Simulation summary

BaCu$_{2}$MnCl$_{8}$ [C2/m, monoclinic] by r2SCAN+U+rVV10 => energy of formation -1.43 eV/atom
RbUI4 [C2/m] by r2SCAN+rVV10 => energy of formation -1.35 eV/atom
SrCa3Mn4O12 [Pm] by r2SCAN+U => energy of formation -2.52 eV/atom
TlMnScS$_{3}$ [Cmcm, orthorhombic] by r²SCAN => energy of formation -1.39 eV/atom
NbMnAs [P$\bar{6}$2m, hexagonal] by r²SCAN => energy of formation -0.52 eV/atom
KCdSb [P4/nmm, tetragonal] by r2SCAN+rVV10 => energy of formation -0.51 eV/atom
Rb$_{2}$(O$_{2}$)F$_{2}$ [P2$_{1}$/c, monoclinic] by r²SCAN => energy of formation -1.87 eV/atom
Li$_{2}$SeCl$_{6}$ [R$\bar{3}$, rhombohedral] by r2SCAN+rVV10 => energy of formation -1.22 eV/atom
K$_{4}$VF$_{6}$ [R$\bar{3}$c, rhombohedral] by r2SCAN+U => energy of formation -3.00 eV/atom
C$_{8}$H$_{6}$ClFO$_{3}$ [P2$_{1}$, monoclinic] by r2SCAN+rVV10 => energy of formation -0.47 eV/atom
HoNiP [P6$_{3}$/mmc, hexagonal] by r²SCAN => energy of formation -1.35 eV/atom
Ce$_{2}$Pt$_{4}$BeSi$_{3}$ [P$\bar{4}$m2, tetragonal] by r²SCAN => energy of formation -1.11 eV/atom
SrCaGa$_{4}$ [Immm, orthorhombic] by r²SCAN => energy of formation -0.58 eV/atom
TiPt3 [Pmmn] by r²SCAN => energy of formation -0.88 eV/atom
KSrCrF$_{6}$ [P$\bar{3}$1c, trigonal] by r2SCAN+U => energy of formation -3.44 eV/atom
La$_{6}$NiTe$_{2}$ [P$\bar{6}$2m, hexagonal] by r2SCAN+rVV10 => energy of formation -0.88 eV/atom
YFe$_{2}$BC [Cmcm, orthorhombic] by r²SCAN => energy of formation -0.27 eV/atom
La$_{12}$InSn$_{3}$ [P4/mmm, tetragonal] by r²SCAN => energy of formation -0.52 eV/atom
Sc$_{3}$CuZn$_{2}$ [P4/mmm, tetragonal] by r²SCAN => energy of formation -0.36 eV/atom
Cd$_{2}$At$_{3}$Br [Pmm2, orthorhombic] by r2SCAN+rVV10 => energy of formation -0.60 eV/atom
Tl$_{3}$Pm$_{2}$HoSe$_{6}$ [C2/m, monoclinic] by r2SCAN+rVV10 => energy of formation -1.59 eV/atom
Na4Au2BiP [Amm2] by r²SCAN => energy of formation -0.49 eV/atom
LiAgP$_{2}$ [Cc, monoclinic] by r²SCAN => energy of formation -0.27 eV/atom
Hf$_{2}$Ru$_{5}$SiB$_{2}$ [P4/mbm, tetragonal] by r²SCAN => energy of formation -0.80 eV/atom